Computed values

Crystal; Space group; Theory; Remark; Formation energy per atom [eV per atom]
trigonal BeHg₅Se₄Te₂; No. 156; PBEsol; -; -0.2
monoclinic InGaAl₄N₆; No. 8; vdW-DF-cx; doubtful: it includes the strain energy of another functional's geometry; -1.2
rhombohedral HgSnAsSb; No. 160; HSE06; doubtful: it includes the strain energy of another functional's geometry; 0.0
orthorhombic ScGa₂AlN₄; No. 38; WC; -; -1.0
tetragonal CdNbPd₂; No. 123; vdW-DF-C09; -; -0.4
hexagonal TiSeTe; No. 186; LDA; -; -1.0
rhombohedral Cd₄HgS₃Te₂; No. 160; PBEsol+D3(BJ); -; -0.4
WSn3S6Te2; P3m1; rVV10; -; -0.2
tetragonal B₇NP₆; No. 119; PBEsol; -; -0.4
rhombohedral ordered ZnS₀.₂Se₀.₈; No. 160; r2SCAN; -; -0.9
orthorhombic SrLuAuS₃; No. 63; MACE-MPA-0 (machine-learned potential); -; -1.6
CaPtN; P4/mmm; RPA@r2SCAN; -; -0.7
tetragonal ordered In₀.₆₂₅Ga₀.₃₇₅Sb; No. 119; r2SCAN; -; -0.2
orthorhombic ScAlO₂Cl₂; No. 25; r2SCAN+rVV10; doubtful: it includes the strain energy of another functional's geometry; -3.0
orthorhombic In₄As₃Bi; No. 38; PBEsol; -; -0.1
BaCaCu2Ga2; P-3m1; HSE06; doubtful: it includes the strain energy of another functional's geometry; -0.3
tetragonal Mo₄CoP; No. 97; TM; doubtful: it includes the strain energy of another functional's geometry; -0.3
monoclinic ordered LaSn₀.₂₅Ge₀.₇₅; No. 8; BEEF-vdW; doubtful: it includes the strain energy of another functional's geometry; -0.8
NiAl4Ga; P4/mmm; PET-OMat-S (machine-learned potential); -; -0.3
rhombohedral Ga₅AlSb₆; No. 146; r2SCAN; -; -0.2
MnFe2Hf3Sb6; P-31m; r2SCAN; -; -0.1
tetragonal ordered Cd₀.₆Hg₀.₄Te; No. 119; r2SCAN; -; -0.4
orthorhombic SrAlGaPo₄; No. 23; r2SCAN+rVV10; -; -0.7
trigonal Cu₃Ir₄Ge₂; No. 164; MS0; doubtful: it includes the strain energy of another functional's geometry; 0.0